Calculated properties

ordered Sn0.125Si0.875 (Cm, No. 8), -0.8% (001) biaxial strain; DFT (r2SCAN); calculated smallest direct gap 0.744 eV
Bi2S6Sr (P-31m, No. 162), +2% uniaxial deformation along [1-100]; SevenNet-l3i5 (machine-learned potential); lowest optical phonon at the zone centre (negative if imaginary) 49.64 cm⁻¹